At the r²SCAN level, orthorhombic La6ZnGa5 [Immm, No. 71] shows a reflectance (450 nm) of 60 %, a reflectance (550 nm) of 64 %, a reflectance (633 nm) of 58 % and a reflectance (650 nm) of 58 %.